Calculated properties

compound, symmetry, method, result
monoclinic C12H12N4, "C2/c, no. 15", r²SCAN+rVV10, nearest-neighbour H–N distance 1.01 Å; nearest-neighbour C–H distance 1.08 Å; shortest N–N distance 1.27 Å; nearest-neighbour C–N distance 1.36 Å
orthorhombic MoPt2GeSi2, "Pmc21, no. 26", r2SCAN, nearest-neighbour Pt–Si distance 2.42 Å; nearest-neighbour Pt–Ge distance 2.46 Å; nearest-neighbour Mo–Si distance 2.54 Å
triclinic C12H15ClN2OS, "P-1, no. 2", r²SCAN+rVV10, nearest-neighbour C–S distance 1.76 Å
Na2ErBiS4, P2/m, r2SCAN, nearest-neighbour Er–S distance 2.73 Å; nearest-neighbour Bi–S distance 2.81 Å; nearest-neighbour Na–S distance 2.88 Å
triclinic MnTi5Se10, "P-1, no. 2", r2SCAN, nearest-neighbour Ti–Se distance 2.51 Å; nearest-neighbour Mn–Se distance 2.63 Å
hexagonal CaLaPt8Ga2, "P6/mmm, no. 191", r2SCAN, nearest-neighbour Pt–Ga distance 2.51 Å; shortest Pt–Pt distance 2.74 Å; nearest-neighbour Ca–Ga distance 3.17 Å; nearest-neighbour La–Pt distance 3.17 Å
tetragonal SrRuZnGa2, "P4/mmm, no. 123", r2SCAN, nearest-neighbour Ru–Ga distance 2.37 Å; nearest-neighbour Ru–Zn distance 2.44 Å; nearest-neighbour Sr–Zn distance 3.36 Å
orthorhombic Y4PdGe8, "Pmm2, no. 25", r2SCAN, nearest-neighbour Pd–Ge distance 2.43 Å; shortest Ge–Ge distance 2.51 Å; nearest-neighbour Y–Ge distance 2.97 Å
monoclinic UAt4, "C2/m, no. 12", r²SCAN+rVV10, nearest-neighbour U–At distance 2.99 Å
monoclinic NiSiSb, "P21/c, no. 14", r2SCAN, nearest-neighbour Ni–Si distance 2.30 Å; nearest-neighbour Ni–Sb distance 2.57 Å
orthorhombic Mg2Ni5Si4, "Fmmm, no. 69", r2SCAN, nearest-neighbour Ni–Si distance 2.25 Å; nearest-neighbour Mg–Si distance 2.85 Å
BaErAgSe3, Cmcm, r²SCAN+rVV10, nearest-neighbour Ag–Se distance 2.60 Å; nearest-neighbour Er–Se distance 2.87 Å; nearest-neighbour Ba–Se distance 3.22 Å